DFT results

WMoPt4 in P4/mmm, uniaxial strain ∥ [001]: +1.6% by LDA (remark: doubtful) -> energy relative to the unstrained cell 3.751 meV/atom
B2 NiMn in Pm-3m, uniaxial strain ∥ [001]: +4.5% by MEAM (force field) -> energy relative to the unstrained cell -12.44 meV/atom, uniaxial stress, positive in tension -8.286 GPa
2H-BaNiO3 in P63/mmc, +3% biaxial strain in the (0001) plane, other dimensions held by r2SCAN -> energy relative to the unstrained cell 16.02 meV/atom, mean in-plane stress, positive in tension 6.003 GPa
PbSnSSe in P2/m, uniaxial strain ∥ [100]: -0.5% by HSE06 -> energy relative to the unstrained cell 0.228 meV/atom, uniaxial stress, positive in tension -0.562 GPa
CdZn3S4 in Amm2, -1.6% biaxial strain in the (001) plane by LDA -> energy relative to the unstrained cell 2.964 meV/atom, mean in-plane stress, positive in tension -1.409 GPa
GaAl3N2P2 in Pm, uniaxial strain ∥ [001]: +3% by r2SCAN -> energy relative to the unstrained cell 7.640 meV/atom, uniaxial stress, positive in tension 5.570 GPa
B4N2PAs in R3m, uniaxial strain ∥ [0001]: -0.5% by r2SCAN -> energy relative to the unstrained cell 0.418 meV/atom, uniaxial stress, positive in tension -2.915 GPa
SiGe in R-3m, +3% biaxial strain in the (11-20) plane, other dimensions held by WC -> energy relative to the unstrained cell 22.35 meV/atom, mean in-plane stress, positive in tension 5.167 GPa